| Crystal | Symmetry | lab value | Functional | Remark | Result |
|---|---|---|---|---|---|
| MnO | Pm-3n | MnO (Fm-3m): ordered moment = 5 μB (for Mn, neutron diffraction) | r2SCAN+U | - | largest atomic moment 4.02 μB; magnetisation 0.00 T; lead of parallel spins over the best other order -114 meV per magnetic atom |
| monoclinic Cr3NaK2H12 | C2/c | - | DFT (r2SCAN) | - | largest atomic moment 2.10 μB; magnetisation 0.00 T; lead of parallel spins over the best other order -101 meV per magnetic atom |
| rhombohedral Ni2O3 | R-3c | - | DFT (r2SCAN) | - | largest atomic moment 0.94 μB; magnetisation 0.52 T; size of the spin polarisation at Fermi level 100 %; lead of parallel spins over the best other order 8 meV per magnetic atom |
| NiVCl6 | R3 | - | r2SCAN+U | the magnetic order is undecided | largest atomic moment 1.66 μB; magnetisation 0.06 T; lead of parallel spins over the best other order -8 meV per magnetic atom |
| monoclinic PdNi2Fe2As4 | Cm | - | r2SCAN+rVV10 | the magnetic order is undecided | largest atomic moment 2.83 μB; magnetisation 0.45 T; size of the spin polarisation at Fermi level 10 %; lead of parallel spins over the best other order 0.0 meV per magnetic atom |
| orthorhombic MoMgY2O6 | Pmmn | - | DFT (r2SCAN) | the magnetic order is undecided | largest atomic moment 1.03 μB; magnetisation 0.00 T; size of the spin polarisation at Fermi level 0.00 %; lead of parallel spins over the best other order 0.0 meV per magnetic atom |
| monoclinic Ge3MoSe6 | P2/c | - | r2SCAN+rVV10 | - | largest atomic moment 1.47 μB; magnetisation 0.00 T; size of the spin polarisation at Fermi level 0.00 %; lead of parallel spins over the best other order -170 meV per magnetic atom |
| tetragonal AlMn6Ge | P4/mmm | - | DFT (r2SCAN) | - | largest atomic moment 3.64 μB; magnetisation 0.35 T; size of the spin polarisation at Fermi level 71 %; lead of parallel spins over the best other order -156 meV per magnetic atom |
| orthorhombic Th2Se3 | Pnma | - | DFT (r2SCAN) | the magnetic order is undecided | largest atomic moment 0.05 μB; magnetisation 0.02 T; size of the spin polarisation at Fermi level 28 % |
| hexagonal PdCu2GeO5 | P6_3/mmc | - | DFT (r2SCAN) | - | largest atomic moment 0.77 μB; magnetisation 0.00 T; size of the spin polarisation at Fermi level 0.00 %; lead of parallel spins over the best other order -13 meV per magnetic atom |
| rhombohedral RuCr6 | R-3m | - | DFT (r2SCAN) | - | largest atomic moment 2.58 μB; magnetisation 0.00 T; size of the spin polarisation at Fermi level 0.00 %; lead of parallel spins over the best other order -253 meV per magnetic atom |
| orthorhombic WTi2CoN5 | Cmc2_1 | - | DFT (r2SCAN) | - | largest atomic moment 1.20 μB; magnetisation 0.00 T; size of the spin polarisation at Fermi level 0.00 %; lead of parallel spins over the best other order -41 meV per magnetic atom |